First-principles data

Formula; System; Theory; Remark; Result
step in which adsorbed CH2CHC(O)CHCHCCH and adsorbed O react to give adsorbed CHCHC(O)CHCHCCH and adsorbed OH on Mo(110); -; r2SCAN+rVV10//rev-vdW-DF2; not checked against measurements; reaction energy relative to isolated adsorbed species, without coadsorbate interactions 0.50 eV
hydroxylated MgO(111) (13.1 bridging OH/nm²); "C atom (in C6H18HfN3; bonded to 3 H and N; one of 6 alike) of the adsorbed product of the step O-H* + Hf(NMe2)4 → O-Hf(NMe2)3* + HNMe2, coverage 1.09 per nm²"; PBEsol ΔSCF on r2SCAN+rVV10 geometries; "not checked against measurements; the product may have lower forms"; C 1s core-electron binding energy shift (ΔCEBE) relative to C coordinated by 3 H and one N in the free TDMAH molecule -2.74 eV